Simulation summary

SnI2 [Pnma] by rev-vdW-DF2 -> V/N 38.9 Å3/atom